HSE06-D3(BJ) on r2SCAN+rVV10 geometries run on a parallel bilayer of CdI2-type ZnBr2 on PtSe2 in AbC AbC stacking, sites lettered from the bottom, anions in capitals, strained to a common lattice (remark: not checked against measurements) finished: electrostatic potential difference (vacuum above minus vacuum below) = 181.3 mV
HSE06-D3(BJ)//r2SCAN+rVV10 run on Ge(111), with one H on each top Ge atom, etch step (*Ge)SiHCl2 → *GeH + SiCl2(g) (SiCl2 leaving), 1.25 nm² cell (remark: r2SCAN+rVV10 missed its lab check on desorption) finished: reaction energy E_rxn with the separated products as the final state = 2.29 eV
optB88-vdW//rev-vdW-DF2 run on net reaction Mo(C6H6)2(g) + 2SiH4(g) = MoSi2(s) + C6H6(g) + 3C2H2(g) + 4H2(g) (remark: this method missed its lab check, putting depositions too far uphill) finished: ΔE_elec of reaction = 4.06 eV, Gibbs free energy of reaction at 200 °C and 1 bar partial pressure of each gas = 0.29 eV, Gibbs free energy of reaction at 300 °C and 1 bar partial pressure of each gas = -0.42 eV, Gibbs free energy of reaction at 400 °C and 1 bar partial pressure of each gas = -1.14 eV
LAK on r2SCAN geometries run on AlAs (F-43m) with O on 6.25% of the As sites (1.4×10²¹ cm⁻³), periodic array of neutral dopants, at the undoped r2SCAN lattice, site symmetry 3m, no spin-orbit coupling (remark: not checked against measurements) finished: theoretical center of gravity of the majority-spin in-gap impurity band relative to the valence-band maximum = 1.05 eV, theoretical lower edge of the majority-spin in-gap impurity band relative to the VBM = 0.73 eV, theoretical height of the majority-spin in-gap dopant band top above the VB edge = 1.12 eV, majority-spin in-gap impurity band (IB) filling factor = 100 %, fraction of the majority-spin in-gap impurity band localized on O = 13 %, projection of the spin-up (majority) in-gap impurity band onto the atoms adjacent to O = 37 %